{"formula": "SrCaN", "sg": "No. 11", "xc": "r2SCAN+rVV10", "mean Bader basin volume (Sr) [Å³]": 35.1, "mean Bader basin volume (Ca) [Å³]": 22.3, "mean Bader basin volume (N) [Å³]": 22.4}
{"formula": "BiCrO3", "sg": "No. 167", "xc": "r2SCAN+U", "sizes of spin moments (with spin-orbit coupling, Cr) [μB]": 2.39}